First-principles data

[rev-vdW-DF2] the reaction HCO* → CH* + O* on Mo(110) (remark: this method missed its lab check): energy barrier for the surface reaction from the adsorbed initial state = 0.30 eV
[rev-vdW-DF2] reaction AlH3(N(CH3)3)* → AlH3* + N(CH3)3* on Al-terminated RuAl(100) precovered with 14.9 Al per nm², surface cell area 1.07 nm² (remark: this method missed its lab check on clean surfaces' barriers; a bond is so stretched that an adsorbate may be little more than its pieces; an adsorbed state may be short-lived; the barrier may be far too high, as the path may not begin at the reactant's lowest pose; the layer is metastable; only an estimate, as no saddle converged): energy barrier for the surface reaction from the adsorbed initial state = 0.61 eV